Computed values

formula, symmetry, case, functional, remark, ballistic conductance relative to the clean film along the same crystal direction
TaAs, I41md, "free-standing 1.17 nm thick (001) film, 8 atomic layers, unlike faces with the top one Ta-terminated, with 8.4 H atoms/nm² adsorbed in an ordered layer on the top face, 300 K, current along the less conductive in-plane <100> axis", r2SCAN meta-GGA, "not checked against measurements; for the clean film: a lower magnetic state may have been missed; for the clean film: magnetic here, unlike the bulk, perhaps spuriously", 1.21
NbP, I41md, "free-standing 0.66 nm thick (112) film, 6 atomic layers, unlike faces with the top one Nb-terminated, with 3.4 O atoms/nm² adsorbed in an ordered layer on the top face, 300 K, current along [11-1]", PBEsol + non-self-consistent spin-orbit coupling on rescaled r2SCAN geometries, not checked against measurements; for the clean film: functionals differ widely on its moments, 0.679
TaP, "I41md, #109", "free-standing 0.57 nm thick (001) film, 4 atomic planes, different top and bottom terminations (top: Ta), ordered array of 9 Cl adatoms per nm² on the upper surface, at 300 K, current flow in the poorer-conducting in-plane ⟨100⟩ direction", RPBE on rescaled r2SCAN geometries, not checked against measurements; for the clean film: functionals differ widely on its moments, 0.562